r2SCAN+rVV10 shifted to the HSE06 gap predicts that FrCeAuS3 (Cmcm) has a RI at 589 nm (along a) of 3.57, a refractive index along the b axis at 589 nm of 2.61 and a refractive index along the c axis at 589 nm of 3.84.
r2SCAN gives hexagonal molybdenum trioxide (MoO3) (P63/m) a first-order pressure coefficient of the electronic gap of -33.7 meV/GPa, a computed derivative of the band gap with respect to ln V of 1.07 eV, a computed volume deformation potential of the minimum direct band gap of 0.82 eV and a K of 31.8 GPa.